At the PBEsol level, rhombohedral CaO₈PbPt₃ in No. 160 shows a harmonic mean of the directional hole effective masses of 1.462 m_e.
At the r2SCAN level, LiGaGe-type LiSbZn (under an applied pressure of 3 GPa) shows a harmonic mean of the directional hole effective masses of 0.185 m_e.
At the revPBE+D3(BJ) level, trigonal Al₃AsP₂ in No. 156 shows a harmonic mean of the directional hole effective masses of 0.327 m_e.
According to SCAN, Y3Sc3AlN7 in R3m has a harmonic mean of the directional hole effective masses of 0.400 m_e.